Simulation summary

Within ωB97M-V/C-PCM//B3LYP-D4, Ti–O bond cleavage in Ti(OH)F2-OTi(OH)3 (a cluster model of TiO2) by H3PO4 in aqueous solution (3 further explicit waters, etchant at 1 mol/L, a second alternative to the lowest path found, a path on which the metal first binds the new group) (remark: this method missed its lab check; the metal has fewer neighbors than in many solids, so may react far more easily than its film; the metal may hold too few waters; ωB97M-V's barriers on metals are below measured ones; forms with a further bridge, which can be much lower, were left out) is found to have a ΔG‡ at 25 °C (maximum rise in G from the reactants or any prior minimum) of 88.0 kJ mol⁻¹.
Within ωB97M-V/SMD//B3LYP-D4, H2O2/HCl-mediated oxidation of the Ge-Ge bond of GeH2(OH)-GeH3 (cluster model for Ge) in water (stepwise oxidation mechanism, with 3 additional explicit waters, etchant as a preformed complex at 1 M) (remark: this method missed its lab check; probably too high, as this functional overestimates saddles with a long O-O bond; ωB97M-V's barriers for Ge and SiGe are far above those from measured etch rates) is found to have a Gibbs energy of activation at 25 °C taken as the largest increase from the reactants or any preceding minimum on or off the reaction path of 113.3 kJ mol⁻¹ and a log10 of the per-bond transition state theory rate in s⁻¹ at 25 °C with 1 M preformed etchant complex of -7.1.
Within ωB97M-V/SMD//B3LYP-D4, the Si-C bond scission of SiF3-CH2NH2 by water in aqueous solution (cluster model of an as-made or plasma-exposed low-k film) (associative reaction in pure water with 3 more waters included explicitly) (remark: this method missed its lab check) is found to have a ΔG‡ at 25 °C (maximum rise in G from the reactants or any prior minimum) of 134.2 kJ mol⁻¹ and a log10 of the per-bond transition state theory rate in s⁻¹ at 25 °C in pure H2O of -10.7.
Within ωB97M-V/SMD//B3LYP-D4, Ga–P bond oxidation in Ga(OH)2(H2O)-PH2 (GaP cluster model) by aqueous H2O2 (cluster-continuum, 1 added explicit waters, etchant at 1 M, stepwise oxidative path) (remark: this method missed its lab check; B3LYP-D4 and ωB97M-V disagree, so the saddle may be misplaced; probably too high, as this functional overestimates saddles with a long O-O bond; the metal has fewer neighbors than in many solids, so may react far more easily than its film; the metal may hold too few waters; ωB97M-V's barriers on metals are below measured ones) is found to have a ΔG‡ at 25 °C (maximum rise in G from the reactants or any prior minimum) of 101.3 kJ mol⁻¹ and a per-bond log10 TST rate (rate in s⁻¹) for 1 M etchant at T = 25 °C of -5.0.
Within ωB97M-V/C-PCM//B3LYP-D4, the aqueous reaction of the OH⁻ ion with TaO(OH)2-NHTaO(OH)2 (a model cluster for the oxidised surface of tantalum nitride) that breaks the Ta–N bond (explicit solvation by 3 extra waters, 1 molar etchant, hydrolytic mechanism) (remark: this method missed its lab check; the metal has fewer neighbors than in many solids, so may react far more easily than its film; the metal may hold too few waters; ωB97M-V's barriers on metals are below measured ones; forms with a further bridge, which can be much lower, were left out) is found to have a ΔG‡ at 25 °C (maximum rise in G from the reactants or any prior minimum) of 40.2 kJ mol⁻¹ and a per-bond log10 TST rate (rate in s⁻¹) for 1 M etchant at T = 25 °C of 5.7.
Within LC-ωPBE-D3(BJ)/SMD//B3LYP-D4, the aqueous cleavage of the Si-N bond of Si(NHSiH3)F2-NHSiH3 (a cluster model of silicon nitride) by two HF (3 further explicit waters, etchant at 1 mol/L, its parts already together, associative path) (remark: this method missed its lab check; ωB97M-V's Si-N barriers are far below those from measured etch rates) is found to have a ΔG‡ at 25 °C (maximum rise in G from the reactants or any prior minimum) of 48.6 kJ mol⁻¹ and a log10 of the per-bond transition state theory rate in s⁻¹ at 25 °C with 1 M preformed etchant complex of 4.3.
Within LC-ωPBE-D3(BJ)/SMD//B3LYP-D4, the aqueous cleavage of the Si-O bond of SiF3-OSiH3 (a cluster model of SiO2) by acid hydrolysis with H3O⁺ (1 further explicit water, etchant at 1 mol/L, associative path) (remark: this method missed its lab check; with so few waters the barrier may be far off) is found to have a ΔG‡ at 25 °C (maximum rise in G from the reactants or any prior minimum) of 107.4 kJ mol⁻¹ and a per-bond log10 TST rate (rate in s⁻¹) for 1 M etchant at T = 25 °C of -6.0.
Within PBE0-D3(BJ)/SMD//B3LYP-D4, HF2⁻-mediated scission of the Si-Si σ bond in SiF3-SiH2CH3 in water (cluster model of carbon-doped silicon) (3 added explicit waters, c(etchant) = 1 mol/L, along the associative path) (remark: this method missed its lab check) is found to have a ΔG‡ at 25 °C (maximum rise in G from the reactants or any prior minimum) of 88.9 kJ mol⁻¹ and a per-bond log10 TST rate (rate in s⁻¹) for 1 M etchant at T = 25 °C of -2.8.
the oxidation of the Si-Ge bond in the SiGe cluster model SiF3-Ge(GeH3)3 by aqueous peracetic acid (with 3 extra water molecules treated explicitly, 1 mol L⁻¹ etchant, oxidation via a multistep mechanism) was studied in ωB97M-V/SMD//B3LYP-D4 (remark: this method missed its lab check; ωB97M-V's barriers for Ge and SiGe are far above those from measured etch rates), where its ΔG‡ at 25 °C (maximum rise in G from the reactants or any prior minimum) equals 53.5 kJ mol⁻¹, its per-bond log10 TST rate (rate in s⁻¹) for 1 M etchant at T = 25 °C equals 3.4 and its per-bond log_10(k_TST/L mol⁻¹ s⁻¹) at 25 °C in the dilute limit equals 3.4.
Within LC-ωPBE-D3(BJ)/SMD//B3LYP-D4, the aqueous cleavage of the Si-H bond of Si-H on the dimer of a nine-atom cage cut from Si(100) and capped with H (a cluster model of silicon) by water (helped by NH3) (microsolvated by 3 extra waters, 1 mol/L etchant, associative route, not the most favorable path found) (remark: this method missed its lab check) is found to have a ΔG‡ at 25 °C (maximum rise in G from the reactants or any prior minimum) of 110.8 kJ mol⁻¹.
Within PBE0-D3(BJ)/SMD//B3LYP-D4, aqueous acid attack by H3O⁺ on cluster-modeled InP (In(OH)2(H2O)-PH2) with hydrolytic In-P bond rupture (explicit solvation by 3 extra waters, 1 molar etchant, hydrolytic mechanism) (remark: this method missed its lab check; the metal has fewer neighbors than in many solids, so may react far more easily than its film; the metal may hold too few waters; ωB97M-V's barriers on metals are below measured ones) is found to have a ΔG‡ at 25 °C (maximum rise in G from the reactants or any prior minimum) of 76.5 kJ mol⁻¹ and a per-bond log10 TST rate (rate in s⁻¹) for 1 M etchant at T = 25 °C of -0.6.
Within r2SCAN-D4/SMD//B3LYP-D4, Si–N bond cleavage by H3PO4 together with H3O⁺ in the silicon nitride cluster model Si(NHSiH3)2(NH2)-NHSiH3 in aqueous solution (associative alternative to the most favorable pathway found, 1 M etchant as a preformed complex, 3 added explicit waters) (remark: this method missed its lab check; rough, as a constrained structure stands in for a saddle; ωB97M-V's Si-N barriers are far below those from measured etch rates) is found to have a ΔG‡ at 25 °C (maximum rise in G from the reactants or any prior minimum) of 49.4 kJ mol⁻¹.
Within ωB97M-V/C-PCM//B3LYP-D4, the edge-site SiH(OH)-Si bond of a Si10 cluster model of H-terminated Si(100), oxidized in water by a H2O2 + HCl mixture (stepwise oxidation mechanism, with 3 additional explicit waters, etchant as a preformed complex at 1 M) (remark: this method missed its lab check) is found to have a ΔG‡ at 25 °C (maximum rise in G from the reactants or any prior minimum) of 107.8 kJ mol⁻¹ and a log10 of the per-bond transition state theory rate in s⁻¹ at 25 °C with 1 M preformed etchant complex of -6.1.
Within PBE0-D3(BJ)/SMD//B3LYP-D4, the aqueous cleavage of the Si-P bond of SiH2(OH)-PH2 (a cluster model of phosphorus-doped silicon) by OH⁻ with N(CH3)4⁺ (3 additional explicit water molecules, 1 M preassociated etchant, associative pathway) (remark: this method missed its lab check) is found to have a ΔG‡ at 25 °C (maximum rise in G from the reactants or any prior minimum) of 57.6 kJ mol⁻¹ and a log10 of the per-bond transition state theory rate in s⁻¹ at 25 °C with 1 M preformed etchant complex of 2.7.
the aqueous cleavage of the Si-O bond of Si(OH)2-O in the ring Si(OH)2O(SiH2O)4 (a cluster model of SiO2) by HF with HCl (associative alternative to the most favorable pathway found, 1 M etchant as a preformed complex, 3 added explicit waters) was studied in LC-ωPBE-D3(BJ)/SMD//B3LYP-D4 (remark: this method missed its lab check), where its ΔG‡ at 25 °C (maximum rise in G from the reactants or any prior minimum) equals 61.1 kJ mol⁻¹.
the aqueous cleavage of the Y-O bond of Y(OH)2(H2O)-OY(OH)2(H2O) (a cluster model of Y2O3) by HF with H3O⁺ (3 further explicit waters, etchant at 1 mol/L, its parts already together, a path on which the metal first binds the new group) was studied in r2SCAN-D4/SMD//B3LYP-D4 (remark: this method missed its lab check; the metal has fewer neighbors than in many solids, so may react far more easily than its film; the metal may hold too few waters; ωB97M-V's barriers on metals are below measured ones; forms with a further bridge, which can be much lower, were left out), where its ΔG‡ at 25 °C (maximum rise in G from the reactants or any prior minimum) equals 38.1 kJ mol⁻¹ and its log10 of the per-bond transition state theory rate in s⁻¹ at 25 °C with 1 M preformed etchant complex equals 6.1.
the aqueous cleavage of the Al-P bond of AlCl2(H2O)-PH2 (a cluster model of AlP) by OH⁻ (3 further explicit waters, etchant at 1 mol/L, an alternative to the lowest path found, hydrolysis) was studied in LC-ωPBE-D3(BJ)/SMD//B3LYP-D4 (remark: this method missed its lab check; the metal has fewer neighbors than in many solids, so may react far more easily than its film; the metal may hold too few waters; ωB97M-V's barriers on metals are below measured ones), where its ΔG‡ at 25 °C (maximum rise in G from the reactants or any prior minimum) equals 57.7 kJ mol⁻¹.
Within LC-ωPBE-D3(BJ)/SMD//B3LYP-D4, the aqueous-phase reaction of HF with Si(SiH3)(OH)2-SiH3 (Si cluster model) that breaks the Si-Si bond (microsolvated by 4 extra waters, 1 mol/L etchant, associative route, not the most favorable path found) (remark: this method missed its lab check) is found to have a ΔG‡ at 25 °C (maximum rise in G from the reactants or any prior minimum) of 91.6 kJ mol⁻¹.
aqueous F⁻ attack on cluster-modeled low-k organosilicate (Si(OH)3-CH3) with Si-C bond rupture (microsolvated with 1 extra H2O, 1 mol·L⁻¹ etchant, associative (via adduct)) was studied in ωB97M-V/SMD//B3LYP-D4 (remark: this method missed its lab check; B3LYP-D4 and ωB97M-V disagree, so the saddle may be misplaced; with so few waters the barrier may be far off), where its ΔG‡ at 25 °C (maximum rise in G from the reactants or any prior minimum) equals 134.8 kJ mol⁻¹, its per-bond log10 TST rate (rate in s⁻¹) for 1 M etchant at T = 25 °C equals -10.8 and its per-bond log_10(k_TST/L mol⁻¹ s⁻¹) at 25 °C in the dilute limit equals -9.0.
wet-chemical oxidation of the Si-H bond in Si(OH)3-H with an aqueous H2SO5 solution (stepwise oxidation mechanism, with 3 additional explicit waters, etchant as a preformed complex at 1 M) was studied in r2SCAN-D4/SMD//B3LYP-D4 (remark: this method missed its lab check), where its ΔG‡ at 25 °C (maximum rise in G from the reactants or any prior minimum) equals 47.7 kJ mol⁻¹ and its log10 of the per-bond transition state theory rate in s⁻¹ at 25 °C with 1 M preformed etchant complex equals 4.4.
the attack of OH⁻ on SiF3-OSn(OH)3 (a cluster representing tin silicate) that breaks the Si–O bond in water (3 added explicit waters, c(etchant) = 1 mol/L, along the associative path) was studied in r2SCAN-D4/SMD//B3LYP-D4 (remark: this method missed its lab check; the metal has fewer neighbors than in many solids, so may react far more easily than its film; the metal may hold too few waters; forms with a further bridge, which can be much lower, were left out), where its ΔG‡ at 25 °C (maximum rise in G from the reactants or any prior minimum) equals 27.1 kJ mol⁻¹ and its per-bond log10 TST rate (rate in s⁻¹) for 1 M etchant at T = 25 °C equals 8.1.
Within LC-ωPBE-D3(BJ)/SMD//B3LYP-D4, the aqueous oxidation of the Si-H bond of Si(SiH3)(OH)2-H (a cluster model of silicon) by H2O2 with HCl (3 further explicit waters, etchant at 1 mol/L, its parts already together, an alternative to the lowest path found, one-step oxidation) (remark: this method missed its lab check) is found to have a ΔG‡ at 25 °C (maximum rise in G from the reactants or any prior minimum) of 143.0 kJ mol⁻¹.
Si-H oxidation in SiH2(SiH3)-H by ethaneperoxoic acid with HF in water (Si cluster model) (+3 explicit H2O, [preassociated etchant] = 1 M, one-step oxidation) was studied in r2SCAN-D4/SMD//B3LYP-D4 (remark: this method missed its lab check; another saddle is lower in this method), where its ΔG‡ at 25 °C (maximum rise in G from the reactants or any prior minimum) equals 101.0 kJ mol⁻¹ and its log10 of the per-bond transition state theory rate in s⁻¹ at 25 °C with 1 M preformed etchant complex equals -4.9.
Within PBE0-D3(BJ)/SMD//B3LYP-D4, Si–O bond cleavage in Si(OH)3-OTi(OH)3 (titanium silicate cluster model) by HF in aqueous solution (3 added explicit waters, c(etchant) = 1 mol/L, along the associative path) (remark: this method missed its lab check; the metal has fewer neighbors than in many solids, so may react far more easily than its film; the metal may hold too few waters; forms with a further bridge, which can be much lower, were left out) is found to have a ΔG‡ at 25 °C (maximum rise in G from the reactants or any prior minimum) of 44.7 kJ mol⁻¹ and a per-bond log10 TST rate (rate in s⁻¹) for 1 M etchant at T = 25 °C of 5.0.